Calculated properties

Fe₈Si (I4/mmm)
functional: r²SCAN
elongation of the equilibrium shape: 1.05
flatness of the equilibrium shape: 1
share of the equilibrium shape on its main form of face: 28 %
mean surface energy of the equilibrium shape: 2.33 J/m²
formation energy of a 5 nm particle: 0.175 eV per atom
sphericity of the equilibrium shape: 0.97

hcp Ru, (0001) surface
functional: r²SCAN
surface energy: 2.84 J/m²

Ta₂CdO₆ (Pbcn), (110) surface
functional: r2SCAN+rVV10
surface energy: 1.27 J/m²

CuY₂Sb₄ (C2/m)
functional: r2SCAN+rVV10
volume: 24.7 Å³ per atom

Zn₃SeS₂ (Cc)
functional: r²SCAN
static permittivity behind the polarons: 8.9
mean energy of the longitudinal polar phonons: 38 meV

InBi₃S₆ (R3m)
functional: r²SCAN
energy of formation: -0.48 eV per atom

Zr₃Mg₄ (I4/mmm)
functional: r2SCAN+rVV10
volume: 22.4 Å³ per atom

thulium gallium garnet (Ga₅Tm₃O₁₂)
functional: HSE06+D3
remark: 4f moments left out
net moment: 0.00 μB per atom

Al₇Ga₈BiAg₁₆Te₃₂ (I-4)
functional: r2SCAN+rVV10
density: 5.72 g/cm³
energy above competing phases: 15 meV/atom
cohesive energy: 3.18 eV/atom

Y₄AsSe₃ (I4/mmm)
functional: r2SCAN+rVV10
bulk modulus: 85 GPa

chalcopyrite SnCdP₂ (I-42d), sodium-for-cadmium substitution
functional: a hydrogen-like model (on r2SCAN's band mass)
remark: a hydrogen-like estimate
defect's deepest level, from the nearer band edge: 0.03 eV
dopant acceptor level above the valence-band top: 0.03 eV

Sc4HfN4 (R-3m)
functional: r²SCAN
elongation of the equilibrium shape: 1
flatness of the equilibrium shape: 1.116
share of the equilibrium shape on its main form of face: 81 %
mean surface energy of the equilibrium shape: 1.45 J/m²
formation energy of a 5 nm particle: -1.741 eV per atom

BaSiO₃ (R-3m), rhodium-for-silicon substitution
functional: the study of a defect (r2SCAN, against HSE06's band edges)
defect's formation energy in mid-gap, under the growth that favours it: -2.30 eV

NiBaF₄ (Cmc2₁)
functional: r2SCAN+U
bulk modulus: 63 GPa

LaY5Ag4 (P4/mmm)
functional: r²SCAN
density: 6.43 g/cm³
energy above competing phases: 19 meV/atom
cohesive energy: 3.84 eV/atom
states at Fermi level: 0.80 per eV per atom

Ni₂MnMg₃ (Fd-3m)
functional: r²SCAN
bulk modulus: 76 GPa

orthorhombic V₂C, sulfur interstitial defect
functional: r²SCAN
remark: with one C atom pushed out of its site, with the framework broken
binding energy of one added S atom: -0.24 eV

ScZrN2 (P4/mmm), (110) surface, sites: 2
functional: RPA, on RPBE's structures
adsorption energy of CO in the RPA: -0.36 eV

γ-In₂S₃
functional: r2SCAN+rVV10
shear modulus: 21 GPa
Young's modulus: 54 GPa

RhTiSi (Pnma)
functional: r²SCAN
density: 6.91 g/cm³
energy above competing phases: -87 meV/atom
cohesive energy: 5.96 eV/atom
states at Fermi level: 0.84 per eV per atom

CaYO₄ (Cm)
functional: r2SCAN+rVV10
shear modulus: 23 GPa
Young's modulus: 64 GPa

NbSiO4 (Pmmn)
functional: r²SCAN
density: 4.43 g/cm³
energy above competing phases: 90 meV/atom
cohesive energy: 6.56 eV/atom

Ga3PSe3 (Pmn21)
functional: r²SCAN
volume: 23.8 Å³ per atom

HfBa₆O₈ (Fm-3m)
functional: r²SCAN
density: 6.02 g/cm³
energy above competing phases: 67 meV/atom
cohesive energy: 5.76 eV/atom

GaY₃N₂ (P6₃/mmc), (0001) surface
functional: r²SCAN
surface energy: 1.60 J/m²

CaBa₃O₄ (Amm2), (100) surface
functional: r²SCAN
surface energy: 0.38 J/m²

WVHf (Imma), (103) surface
functional: r²SCAN
work function: 3.85 eV

La4O4Se3 (Amm2)
functional: r²SCAN
net moment: 0.00 μB per atom

Rh₂Mg₃Pr₄ (P2/m)
functional: r²SCAN
energy of formation: -0.41 eV per atom

Ge₃Si (P-4m2), iridium-for-silicon substitution
functional: the study of a defect (r2SCAN, against HSE06's band edges)
defect's formation energy in mid-gap, under the growth that favours it: 2.48 eV
defect's formation energy in mid-gap on its cheapest site, under the growth that favours it: 2.48 eV

Heusler GaMnCo₂ (Fm-3m), (110) surface
functional: RPBE
adsorption energy of whole H2O in RPBE: -0.20 eV

AgC3ON3 (Pbca)
functional: HSE
calculated band gap: 2.93 eV